Q: What does HSE06 on r2SCAN geometries give for a Zn atom (bonded to 4 O; 3.99 Å from the defect) at interstitial H (charge +1; as a hydroxyl; nearest metals Ga at 2.6 Å, In at 2.8 Å, Ga at 2.9 Å, Zn at 3.0 Å and Zn at 3.4 Å) in low-density a-InGaZnO₄ model with ρ = 4.75 g·cm⁻³ (remark: such values missed their lab check; a learned potential made the glass)?
A: The zinc-67 quadrupolar coupling C_Q is 33.7 MHz.